Simulation summary

We ran r2SCAN on hexagonal SrNbB₄ (space group P6/mmm, #191) (remark: without LO-TO splitting) and found that its highest Γ-point phonon frequency is 754 1/cm.

When tetragonal Fe₃CoNi₄ (space group P4/mmm, #123) is calculated with SevenNet-l3i5 (machine-learned potential) (remark: without LO-TO splitting), the highest Γ-point phonon frequency is 285 1/cm.

When cubic ZnCu₃S₄ (space group P4̄3m, #215) is calculated with CHGNet 0.3.0 (machine-learned potential), the mean atomic volume is 18.3 Å³ per atom.

When TaRuW2Mo2 (space group I4/mmm) (on the lattice of TaTiW2Mo2) is calculated with HSE06, the density of states N(E) averaged over approximately E_F ± 0.4 eV is 0.722 states/eV per atom.

We ran PBEsol on RbYCl2Br2 (space group R3m) (remark: doubtful) and found that its effective mass of electrons is 2.23 m_e.

We ran r2SCAN on orthorhombic Mg₂Cd₃S₄Se (space group Imm2, #44) (remark: doubtful) and found that its harmonic average of the effective mass of holes over crystal directions is 0.531 m_e.

We ran r2SCAN on cubic As₂Ir₂O₇ (space group Fd3̄m, #227) and found that its density is 8.787 g/cm^3, its mean nearest-neighbour distance is 2.023 Å, its lattice constant a is 9.923 Å and its mean bond length between the As site and its 2 nearest neighbours is 2.148 Å.

When trigonal BaTaIrO₆ (space group P312, #149) is calculated with LDA, the mean atomic volume is 14.8 Å³ per atom.

We ran r²SCAN+D3(BJ) on trigonal WV₂Se₄Te₂ (space group P3m1, #156) (spin-restricted) (remark: doubtful: it includes the strain energy of another functional's geometry) and found that its energy difference E − E_FM (reference initialized as FM) is 203.8 meV per V atom.

When MgBeZn2Se4 (space group C2) is calculated with HSE06, the mean atomic volume is 22.2 Å³ per atom.

We ran PET-MAD-S 1.6 (machine-learned potential) on rhombohedral Ag₃TiF₇ (space group R3m, #160) and found that its incompressibility is 66 GPa.

We ran r2SCAN on IrPdSi (space group P4/nmm) and found that its mean atomic volume is 14.2 Å³ per atom.

When CsIBr (space group C2/m) (C2/m order with 50% unlike pairs) is calculated with r2SCAN, the mean atomic volume is 51.9 Å³ per atom.

When rhombohedral Al₇Sb₅As₂ (space group R3m, #160) is calculated with MACE-MPA-0 (machine-learned potential), the modulus of rigidity (Hill average) is 25.71 GPa, the VRH Young's modulus is 67.06 GPa, the elastic tensor component C11 is 94.65 GPa, the elastic tensor component C12 is 38.38 GPa, the elastic tensor component C13 is 35.56 GPa and the elastic tensor component C33 is 105.7 GPa.

When tetragonal CuMn₂InS₄ (space group I4̄2m, #121) (lattice fixed to that of CuMn₂InSe₄) is calculated with LDA, the theoretical smallest valence-to-conduction band gap at the same k-point is 0.627 eV.

When CuAl2-type FeGe₂ is calculated with r2SCAN, the mean atomic volume is 14.4 Å³ per atom.